Ac4N2Se2O (space group #8) by GGA-PBEsol (remark: doubtful: the cell and its end members may not have kept one structure) => mixing enthalpy with respect to C2/m Ac4N2O3 and C2/m Ac4N2Se3 9.604 meV atom⁻¹